DFT (PBEsol) run on YNiCuZn (R3m) finished: E_f = -0.3 eV per atom
hybrid DFT (HSE06) run on Ba₂Au (Fd3̄m) (remark: doubtful: it includes the strain energy of another functional's geometry) finished: E_f = -0.5 eV per atom
PET-MAD-S 1.6+D3(BJ) (machine-learned potential) run on ordered ZrSnS₃.₅Se₀.₅ (Pm), isolated sheet, 1-layer slab finished: E_f = -1.1 eV per atom
MACE-MPA-0 (machine-learned potential) run on ordered Sn₀.₅Ge₁.₅O₃ (R3) (remark: doubtful: it includes the strain energy of another functional's geometry) finished: E_f = -1.6 eV per atom
hybrid DFT (HSE06) run on CuNiV₂O₇ (Cc) finished: E_f = -2.0 eV per atom
rMS-RPBEl run on TaPd₂Cu (P4/mmm) (remark: doubtful: it includes the strain energy of another functional's geometry) finished: E_f = -0.3 eV per atom
r2SCAN+SOC run on Fr₂NbSeBr₅ (I4mm) (remark: doubtful: it includes the strain energy of another functional's geometry) finished: E_f = -1.6 eV per atom
hybrid DFT (HSE06) run on ordered Sr₂Pd₃ZnAl₃.₅Ga₀.₅ (I4̄2m) finished: E_f = -0.7 eV per atom
DFT (PBEsol) run on Cd2HgTe3 (Imm2) finished: E_f = -0.3 eV per atom
DFT (r2SCAN) run on BaZnGe (P6₃/mmc) finished: E_f = -0.6 eV per atom
DFT (PBEsol) run on CuSbSF₂ (Cmcm) finished: E_f = -1.2 eV per atom
PBEsol+D3(BJ) run on ordered In₀.₈Ga₀.₂P₀.₂As₀.₈ (Cm) (remark: doubtful: it includes the strain energy of another functional's geometry) finished: E_f = -0.2 eV per atom